Experimentally, Mn3Ga (D0_3, Fm-3m) has a = 5.91 Å (cubic, out-of-plane parameter, film on V (001)). Experimentally, Mn3Ga (tetragonal, I4/mmm) has a density of 7184 kg/m³ (300 K, from X-ray cell).
Q: What does r2SCAN give for D03 Mn$_{3}$Ga (remark: not the ground state)?
A: The density is 7.422 g/cm³, the mean distance to the nearest neighbour is 2.573 Å, the lattice constant a is 5.943 Å and the shortest distance from Ga to another atom is 2.573 Å.

Task: estimate the PBEsol result for tetragonal MgNa$_{2}$SnS$_{4}$ [I$\bar{4}$, tetragonal].
Answer: density 2.621 g/cm³, mean distance to the nearest neighbour 2.504 Å, lattice constant a 6.537 Å, lattice constant c 9.405 Å and mean distance from the S site to its 4 nearest neighbours 2.605 Å

Q: What does r2SCAN give for Zr3PdNi3P4 [Pm]?
A: The density is 6.741 g/cm³, the mean distance to the nearest neighbour is 2.398 Å, the lattice constant a is 6.375 Å, the lattice constant b is 3.744 Å, the lattice constant c is 7.025 Å and the β of the conventional cell is 92.32 °.

Experiment gives GeF4 (I-43m) a density of 3.148 g/cm³ (solid).
Q: What does HSE06+D3 give for GeF4 [I-43m]?
A: The density is 3.011 g/cm³.

Task: estimate the r2SCAN+D3(BJ) result for trigonal TaTi$_{2}$S$_{2}$Se$_{4}$ [P3m1, trigonal].
Answer: density 5.575 g/cm³, mean distance to the nearest neighbour 2.529 Å, lattice constant a 3.415 Å, lattice constant c 19.37 Å and mean distance from the Ti site to its 6 nearest neighbours 2.549 Å

Q: What does r2SCAN give for cubic MoCu$_{12}$ [Im$\bar{3}$, cubic]?
A: The density is 8.791 g/cm³, the mean distance to the nearest neighbour is 2.498 Å, the lattice constant a is 6.870 Å and the mean distance from the Cu site to its 11 nearest neighbours is 2.573 Å.

Task: estimate the r2SCAN+rVV10 result for trigonal HfZrWSe$_{6}$ [P312, trigonal].
Answer: density 7.295 g/cm³, mean distance to the nearest neighbour 2.594 Å, lattice constant a 6.257 Å, lattice constant c 6.227 Å and mean distance from the W site to its 6 nearest neighbours 2.574 Å

Task: estimate the PBEsol result for hexagonal sodium silver copper telluride (Na2AgCuTe2) [P-6m2].
Answer: density 5.298 g/cm³, mean distance to the nearest neighbour 2.861 Å, lattice constant a 4.546 Å, lattice constant c 8.277 Å and mean distance from the Na site to its 12 nearest neighbours 3.342 Å